| Compound | Space group | Case | Theory | Result |
|---|---|---|---|---|
| CSi3 | P3m1 | V(C)^{×} defect, 36-site supercell, μ_C at the C-rich limit | PET-OMat-S (machine-learned potential) | formation enthalpy -1.12 eV |
| W2S3Se | P21/m | sheet, 2 layers | PBE+D3(BJ) | average nearest-neighbor distance ⟨dNN⟩ 2.429 Å; out-of-plane distance between the outermost atoms 9.497 Å; mean interlayer d-spacing 6.286 Å |
| InAlN2 | Pmn2_1 | O(N) defect (next to 3 Al and 1 In), dopant: O, 12.5% | r2SCAN meta-GGA | unit-cell parameter a 3.283 Å; b-axis length 5.956 Å; cell parameter along the c axis 5.285 Å; ⟨dNN⟩ (dopant site, 4-fold coordination) 2.076 Å; relative change in volume per atom 1.314 % |
| Ta2C | P-31m | - | DFT (PBEsol) | DOS near EF (about ±0.4 eV) 0.381 states/eV per atom; GH 152.2 GPa; E_VRH 387.6 GPa; elastic tensor component C11 477.9 GPa; elastic tensor component C12 190.3 GPa; elastic tensor component C13 181.2 GPa |